Within r2SCAN+rVV10, amorphous C51Si31H18 at 2.512 g/cm³ (remark: a learned potential made the glass) is found to have a vibrational specific heat (harmonic, T = 100 K) of 0.156 J/(g K), a vibrational specific heat (harmonic, T = 150 K) of 0.325 J/(g K), a vibrational specific heat (harmonic, T = 200 K) of 0.495 J/(g K), a vibrational specific heat (harmonic, T = 250 K) of 0.653 J/(g K), a vibrational specific heat (harmonic, T = 300 K) of 0.792 J/(g K) and a vibrational specific heat (harmonic, T = 400 K) of 1.01 J/(g K).
Within r2SCAN+rVV10, amorphous Ta-Ge-O (cation ratio Ta:Ge = 95:5) (remark: a learned potential made the glass) is found to have a vibrational specific heat (harmonic, T = 500 K) of 0.353 J/(g K) and a vibrational specific heat (harmonic, T = 600 K) of 0.366 J/(g K).
amorphous Ta-Ti-Nb-O (cation ratio Ta:Ti:Nb = 50:42:8) was studied in r2SCAN+rVV10 (remark: a learned potential made the glass), where its vibrational specific heat (harmonic, T = 100 K) equals 0.158 J/(g K), its vibrational specific heat (harmonic, T = 150 K) equals 0.240 J/(g K), its vibrational specific heat (harmonic, T = 200 K) equals 0.304 J/(g K), its vibrational specific heat (harmonic, T = 250 K) equals 0.352 J/(g K), its vibrational specific heat (harmonic, T = 300 K) equals 0.389 J/(g K) and its vibrational specific heat (harmonic, T = 400 K) equals 0.437 J/(g K).
Within r2SCAN+rVV10, amorphous Si-B-Zn-O (cation ratio Si:B:Zn = 86:7:7) (remark: a learned potential made the glass; the cells have voids) is found to have a vibrational specific heat (harmonic, T = 100 K) of 0.264 J/(g K), a vibrational specific heat (harmonic, T = 150 K) of 0.406 J/(g K), a vibrational specific heat (harmonic, T = 200 K) of 0.526 J/(g K), a vibrational specific heat (harmonic, T = 250 K) of 0.628 J/(g K), a vibrational specific heat (harmonic, T = 300 K) of 0.715 J/(g K) and a vibrational specific heat (harmonic, T = 400 K) of 0.848 J/(g K).
Within r2SCAN+rVV10, amorphous Si-K-Na-O (cation ratio Si:K:Na = 50:29:21) (remark: a learned potential made the glass) is found to have a vibrational specific heat (harmonic, T = 100 K) of 0.366 J/(g K), a vibrational specific heat (harmonic, T = 150 K) of 0.512 J/(g K), a vibrational specific heat (harmonic, T = 200 K) of 0.621 J/(g K), a vibrational specific heat (harmonic, T = 250 K) of 0.705 J/(g K), a vibrational specific heat (harmonic, T = 300 K) of 0.773 J/(g K) and a vibrational specific heat (harmonic, T = 400 K) of 0.873 J/(g K).
amorphous Si50Al32Hf18 oxynitride with 50% N was studied in r2SCAN+rVV10 (remark: a learned potential made the glass), where its vibrational specific heat (harmonic, T = 500 K) equals 0.651 J/(g K) and its vibrational specific heat (harmonic, T = 600 K) equals 0.690 J/(g K).
Within r2SCAN+rVV10, amorphous Nb-Te-O (cation ratio Nb:Te = 71:29) (remark: a learned potential made the glass) is found to have a vibrational specific heat (harmonic, T = 100 K) of 0.195 J/(g K), a vibrational specific heat (harmonic, T = 150 K) of 0.287 J/(g K), a vibrational specific heat (harmonic, T = 200 K) of 0.356 J/(g K), a vibrational specific heat (harmonic, T = 250 K) of 0.408 J/(g K), a vibrational specific heat (harmonic, T = 300 K) of 0.447 J/(g K) and a vibrational specific heat (harmonic, T = 400 K) of 0.498 J/(g K).
Within r2SCAN+rVV10, amorphous Te-S-Ge (39 at.% S and 7 at.% Ge, balance Te) (remark: a learned potential made the glass) is found to have a vibrational specific heat (harmonic, T = 500 K) of 0.281 J/(g K) and a vibrational specific heat (harmonic, T = 600 K) of 0.283 J/(g K).
Co-B-Zr glass (22 at.% B and 16 at.% Zr, balance Co) was studied in r2SCAN (remark: a learned potential made the glass), where its vibrational specific heat (harmonic, T = 100 K) equals 0.214 J/(g K), its vibrational specific heat (harmonic, T = 150 K) equals 0.297 J/(g K), its vibrational specific heat (harmonic, T = 200 K) equals 0.348 J/(g K), its vibrational specific heat (harmonic, T = 250 K) equals 0.380 J/(g K), its vibrational specific heat (harmonic, T = 300 K) equals 0.401 J/(g K) and its vibrational specific heat (harmonic, T = 400 K) equals 0.426 J/(g K).
Fe-B-Co glass (35 at.% B and 25 at.% Co, balance Fe) was studied in r2SCAN (remark: a learned potential made the glass), where its vibrational specific heat (harmonic, T = 500 K) equals 0.559 J/(g K) and its vibrational specific heat (harmonic, T = 600 K) equals 0.574 J/(g K).
amorphous Sn-Al-In-O (cation ratio Sn:Al:In = 56:39:5) was studied in r2SCAN+rVV10 (remark: a learned potential made the glass), where its vibrational specific heat (harmonic, T = 500 K) equals 0.543 J/(g K) and its vibrational specific heat (harmonic, T = 600 K) equals 0.565 J/(g K).
Fe-P-C glass (10 at.% P and 7 at.% C, balance Fe) was studied in r2SCAN (remark: a learned potential made the glass; some cells are partly ordered), where its vibrational specific heat (harmonic, T = 100 K) equals 0.244 J/(g K), its vibrational specific heat (harmonic, T = 150 K) equals 0.338 J/(g K), its vibrational specific heat (harmonic, T = 200 K) equals 0.391 J/(g K), its vibrational specific heat (harmonic, T = 250 K) equals 0.422 J/(g K), its vibrational specific heat (harmonic, T = 300 K) equals 0.442 J/(g K) and its vibrational specific heat (harmonic, T = 400 K) equals 0.464 J/(g K).
amorphous Ca10.3O62.1Al6.9Si20.7 was studied in r2SCAN+rVV10 (remark: a learned potential made the glass), where its vibrational specific heat (harmonic, T = 500 K) equals 0.939 J/(g K) and its vibrational specific heat (harmonic, T = 600 K) equals 0.991 J/(g K).
Within r2SCAN+rVV10, amorphous Ge16Te50S34 (remark: a learned potential made the glass; the alloy has partly unmixed) is found to have a vibrational specific heat (harmonic, T = 500 K) of 0.281 J/(g K) and a vibrational specific heat (harmonic, T = 600 K) of 0.284 J/(g K).
amorphous Se-Ge-Te-P (20 at.% Ge, 18 at.% Te and 10 at.% P, balance Se) was studied in r2SCAN+rVV10 (remark: a learned potential made the glass), where its vibrational specific heat (harmonic, T = 500 K) equals 0.299 J/(g K) and its vibrational specific heat (harmonic, T = 600 K) equals 0.301 J/(g K).
Within r2SCAN+rVV10, amorphous Al-Hf-Zr-Y-O (cation ratio Al:Hf:Zr:Y = 72:12:9:7) (remark: a learned potential made the glass) is found to have a vibrational specific heat (harmonic, T = 100 K) of 0.177 J/(g K), a vibrational specific heat (harmonic, T = 150 K) of 0.296 J/(g K), a vibrational specific heat (harmonic, T = 200 K) of 0.400 J/(g K), a vibrational specific heat (harmonic, T = 250 K) of 0.482 J/(g K), a vibrational specific heat (harmonic, T = 300 K) of 0.547 J/(g K) and a vibrational specific heat (harmonic, T = 400 K) of 0.633 J/(g K).
amorphous Nb78Ga15Ti7 oxide was studied in r2SCAN+rVV10 (remark: a learned potential made the glass; the cells have voids), where its vibrational specific heat (harmonic, T = 500 K) equals 0.588 J/(g K) and its vibrational specific heat (harmonic, T = 600 K) equals 0.610 J/(g K).
Within r2SCAN, Zr-Ta-Cu glass (19 at.% Ta and 10 at.% Cu, balance Zr) (remark: a learned potential made the glass; some cells are partly ordered) is found to have a vibrational specific heat (harmonic, T = 100 K) of 0.177 J/(g K), a vibrational specific heat (harmonic, T = 150 K) of 0.206 J/(g K), a vibrational specific heat (harmonic, T = 200 K) of 0.219 J/(g K), a vibrational specific heat (harmonic, T = 250 K) of 0.225 J/(g K), a vibrational specific heat (harmonic, T = 300 K) of 0.228 J/(g K) and a vibrational specific heat (harmonic, T = 400 K) of 0.232 J/(g K).
Within r2SCAN+rVV10, amorphous Zn69In31 oxide (remark: a learned potential made the glass) is found to have a vibrational specific heat (harmonic, T = 500 K) of 0.498 J/(g K) and a vibrational specific heat (harmonic, T = 600 K) of 0.511 J/(g K).
amorphous In61Zn30Sn9 oxide was studied in r2SCAN+rVV10 (remark: a learned potential made the glass), where its vibrational specific heat (harmonic, T = 500 K) equals 0.445 J/(g K) and its vibrational specific heat (harmonic, T = 600 K) equals 0.457 J/(g K).
amorphous Te-Se-Si (30 at.% Se and 21 at.% Si, balance Te) was studied in r2SCAN+rVV10 (remark: a learned potential made the glass), where its vibrational specific heat (harmonic, T = 100 K) equals 0.185 J/(g K), its vibrational specific heat (harmonic, T = 150 K) equals 0.216 J/(g K), its vibrational specific heat (harmonic, T = 200 K) equals 0.234 J/(g K), its vibrational specific heat (harmonic, T = 250 K) equals 0.245 J/(g K), its vibrational specific heat (harmonic, T = 300 K) equals 0.252 J/(g K) and its vibrational specific heat (harmonic, T = 400 K) equals 0.259 J/(g K).
amorphous Ge34Si31Se35 was studied in r2SCAN+rVV10 (remark: a learned potential made the glass), where its vibrational specific heat (harmonic, T = 500 K) equals 0.392 J/(g K) and its vibrational specific heat (harmonic, T = 600 K) equals 0.397 J/(g K).
amorphous Si29.8Ca6.1O60.9N3.2 was studied in r2SCAN+rVV10 (remark: a learned potential made the glass), where its vibrational specific heat (harmonic, T = 100 K) equals 0.270 J/(g K), its vibrational specific heat (harmonic, T = 150 K) equals 0.419 J/(g K), its vibrational specific heat (harmonic, T = 200 K) equals 0.543 J/(g K), its vibrational specific heat (harmonic, T = 250 K) equals 0.645 J/(g K), its vibrational specific heat (harmonic, T = 300 K) equals 0.730 J/(g K) and its vibrational specific heat (harmonic, T = 400 K) equals 0.859 J/(g K).
Within r2SCAN+rVV10, amorphous C:H (49 at.% H, 1.626 g/cm3) (remark: a learned potential made the glass) is found to have a vibrational specific heat (harmonic, T = 100 K) of 0.308 J/(g K), a vibrational specific heat (harmonic, T = 150 K) of 0.515 J/(g K), a vibrational specific heat (harmonic, T = 200 K) of 0.716 J/(g K), a vibrational specific heat (harmonic, T = 250 K) of 0.918 J/(g K), a vibrational specific heat (harmonic, T = 300 K) of 1.12 J/(g K) and a vibrational specific heat (harmonic, T = 400 K) of 1.51 J/(g K).